Computed values

At the r2SCAN+rVV10 level, SiMe3(NEt2) adsorbed on bare θ-TaN(0001), ending in Ta (coverage 1.12 per nm², reacted: split into SiC6H16N (on Ta), CH2 (on Ta) and H (on Ta), 1 Si-C and 1 C-H bonds opened) (remark: this method missed its lab check; the surface is metastable, as it has a lower form; other products may be lower) shows an adsorption energy of the reacted state relative to the gas-phase molecule (negative if exothermic) of -4.36 eV.
At the r2SCAN+rVV10 level, the etch step (*Si)(*SiH)2SiH + H2(g) → (*Si)(*SiH)SiH2 + *SiH2 (H2 breaking the Si-Si chain bond) on Si(110) with a single hydrogen atom chemisorbed on each first-layer silicon atom (lateral cell size: 1.25 nm²) shows a ZPE correction to Ea (adsorbed state → TS) of 0.00 eV, a ZPE correction to the transition-state energy relative to the separated reactants of 0.04 eV, a zero-point contribution to the adsorption energy of the reactant of 0.03 eV and a ZPE correction to the reaction energy (separated reactants → product) of 0.16 eV.
According to a collision-limit estimate on CCSD(T)//PBE0-D3(BJ), the gas-phase reaction SnMe(OMe)3 → Sn(OMe)3 + Me (remark: not checked against measurements) has a log10 of an upper bound on the high-pressure rate constant in s⁻¹ at 200 °C of -13.5, a log10 of an upper bound on the high-pressure rate constant in s⁻¹ at 300 °C of -7.9 and a log10 of an upper bound on the high-pressure rate constant in s⁻¹ at 400 °C of -4.0.
According to HSE06 (partly with r2SCAN force constants) + T-matrix and Boltzmann transport, a Li-for-Ga substitution (Li_Ga) in GaInZnO4 [#160] (ordered structure, -2 charge state, defect concentration 1×10²⁰ cm⁻³, electron-phonon scattering neglected) (remark: the same calculation in r2SCAN missed its lab check on dopants that give free carriers; the defect's scattering is probably a little low; the real, disordered material conducts heat much less well) has a 300 K lattice thermal conductivity k⊥c of 24.0 W/(m K) and a lattice thermal conductivity along the c axis at 300 K of 16.7 W/(m K).
At the HSE06+rVV10 on r2SCAN+rVV10 geometries level, lone platinum adatom on suspended monolayer 1H-MoTe2 with a molybdenum monovacancy (remark: the same calculation in r2SCAN+rVV10 missed its lab check) shows a maximum binding energy over all sites, relative to the free atom (positive = bound) of 8.22 eV and a most favorable site energy, adatom on the perfect sheet as reference of -4.72 eV.
At the DFT-r2SCAN level, a Zn atom (bonded to 4 O; 3.91 Å from the defect) at interstitial H (charge -1; as H on metal; nearest metals Zn at 1.7 Å, Zn at 1.7 Å, Zn at 2.8 Å, Ga at 2.8 Å and Zn at 3.1 Å) in amorphous Ga-Zn-O with Ga:Zn = 1:2 (remark: not checked against measurements; a learned potential made the glass; usually not the lowest form at this charge; without the cell's charged background, about 0.2 eV higher per unit of positive charge; with the core hole its sign may differ) shows an initial-state ΔBE(Zn 1s) vs. the Zn mean in the defect-free film of -0.02 eV and a ΔEB(Zn 1s, initial state) with respect to the same site in the defect-free cell of -0.25 eV.
At the r2SCAN with HSE06 band edges + a polaron self-interaction correction level, Zr on Si's site in Si2ON2 [Cmc21] (in the growth that favours it most, with chemical potentials relative to the elements of -1.95 eV for Zr and -0.03 eV for Si) (remark: not converged with the cell's size; not checked against measurements) shows an E_f(q = +1, EF = E_VBM) of 1.95 eV.
According to r2SCAN+rVV10, the reaction NH2* → NH* + H* (decomposition of an adsorbed fragment; the group's H moves to a surface N atom that is three or more bonds from its site, and its N atom bonds to a surface Ga atom that is two bonds from its site) at two bonded surface atoms (Ga-NH2 and N-H) on otherwise bare GaN(11-20) (1.14 nm² simulation cell) (remark: this method missed its lab check on barriers) has an activation energy of 1.74 eV and an activation energy of the reverse reaction of 0.08 eV.